Calculated properties

- thermal ALD of Mo on Mo(110) from MoCl4, then Si2H6, doses: 10 Pa for 2 s then 100 Pa for 10 s, with 5 s purges: a mean-field microkinetic model on optB88-vdW//rev-vdW-DF2 (worse than guessing on published processes) (remark: this model missed its lab check; some by-products' volatility is assumed; no growth of Mo, with solid MoSi2 favoured; that may be false, as this functional puts deposition too far uphill) net Mo growth per cycle (100 °C) 0.032 atoms/nm²